cesium gallium titanium bromide (Cs2GaTiBr6) (Immm)
functional: r²SCAN+U+rVV10
mean Bader charge (Cs): 0.87 e
mean Bader charge (Ga): 0.72 e
mean Bader charge (Ti): 1.78 e
mean Bader charge (Br): -0.71 e

Sc2InAl intermetallic (Pmmm)
functional: DFT (r2SCAN)
mean Bader charge (Sc): 1.25 e
mean Bader charge (In): -1.37 e
mean Bader charge (Al): -1.14 e

LaBiO2S (P2_1/m)
functional: DFT (r2SCAN)
mean Bader charge (La): 2.07 e
mean Bader charge (Bi): 1.83 e
mean Bader charge (O): -1.30 e
mean Bader charge (S): -1.31 e

barium gold indium selenide (BaAu2InSe4) (I222)
functional: r²SCAN+rVV10
mean Bader charge (Ba): 1.48 e
mean Bader charge (Au): 0.05 e
mean Bader charge (In): 1.13 e
mean Bader charge (Se): -0.68 e

ruthenium silicide (Ru5Si3) (P6_3/mcm)
functional: DFT (r2SCAN)
mean Bader charge (Ru): -0.45 e
mean Bader charge (Si): 0.76 e

rubidium barium iodide (Rb2Ba3I8) (C2/m)
functional: r²SCAN+rVV10
mean Bader charge (Rb): 0.85 e
mean Bader charge (Ba): 1.51 e
mean Bader charge (I): -0.78 e

Ba2Sr3Al5Sn (P-6m2)
functional: DFT (r2SCAN)
mean Bader charge (Ba): 0.99 e
mean Bader charge (Sr): 1.27 e
mean Bader charge (Al): -0.70 e
mean Bader charge (Sn): -2.32 e

NiAs-type ZrTe (P6_3/mmc)
functional: DFT (r2SCAN)
mean Bader charge (Zr): 1.35 e
mean Bader charge (Te): -1.35 e

Mn2SiB2 (Cmmm)
functional: DFT (r2SCAN)
mean Bader charge (Mn): 0.62 e
mean Bader charge (Si): 0.46 e
mean Bader charge (B): -0.85 e

Ho5Tl3 intermetallic (P6_3/mcm)
functional: DFT (r2SCAN)
mean Bader charge (Ho): 1.25 e
mean Bader charge (Tl): -2.08 e

YAlIrO6 (P-31c)
functional: DFT (r2SCAN)
mean Bader charge (Y): 2.35 e
mean Bader charge (Al): 2.59 e
mean Bader charge (Ir): 2.30 e
mean Bader charge (O): -1.20 e

Ca3Sn13 (Amm2)
functional: DFT (r2SCAN)
mean Bader charge (Ca): 1.35 e
mean Bader charge (Sn): -0.31 e

strontium magnesium nickel fluoride (SrMg2NiF8) (Cmmm)
functional: r²SCAN+U
mean Bader charge (Sr): 1.71 e
mean Bader charge (Mg): 1.80 e
mean Bader charge (Ni): 1.51 e
mean Bader charge (F): -0.85 e

barium silicide (BaSi6) (Cmcm)
functional: DFT (r2SCAN)
mean Bader charge (Ba): 1.23 e
mean Bader charge (Si): -0.20 e

FeC4O4·2H2O (R-3)
functional: r²SCAN+U+rVV10
mean Bader charge (Fe): 1.58 e
mean Bader charge (H): 0.65 e
mean Bader charge (C): 0.87 e
mean Bader charge (O): -1.27 e

magnesium manganese oxide (Mg6MnO8) (Fm-3m)
functional: r²SCAN+U
mean Bader charge (Mg): 1.75 e
mean Bader charge (Mn): 1.95 e
mean Bader charge (O): -1.55 e